DFT results

We ran r2SCAN+rVV10 on CaThGeTe (P4/mmm, No. 123) and found that its formation energy is -1.25 eV per atom.